Computed values

r²SCAN with HSE06 band edges predicts that a Ge dopant on a P site in orthorhombic Li3P7 (trilithium heptaphosphide) in P2_12_12_1 (4a (0.03, 0.94, 0.57), allowed μ_i giving the lowest defect ΔH_f) (remark: further charges may be stable) has a formation energy in the 0 charge state with the Fermi level at the valence band maximum of 1.15 eV and a formation energy in the -1 charge state with the Fermi level at the valence band maximum of 1.82 eV.
r²SCAN with HSE06 band edges gives a Nb dopant on a Zr site in triclinic SrZr(PO4)2 in P-1 an E_ZPL (hole capture, initial charge 0) of 3.40 eV, a Franck–Condon shift for hole capture at charge 0 of 1.01 eV, an avg. phonon energy (h⁺ capture at q = 0) of 88 meV, a lower-bound estimate of the Huang–Rhys parameter S for hole trapping in charge state 0 of 11.5, a classical energy barrier for hole capture by multiphonon emission at charge 0 of 1.40 eV and a peak photon energy emitted if hole capture by the 0 charge state is radiative of 2.38 eV.